DFT results

Fe14MnGe (Cmmm), neutral iron vacancy (site 3 of 6), 32-atom host supercell | r²SCAN | density of states within about 0.4 eV of the Fermi level: 0.714 states/eV per atom | spin polarisation near the Fermi level: -51.13 % | net spin moment of the cell: 77.37 μB | largest spin moment on one atom: 3.408 μB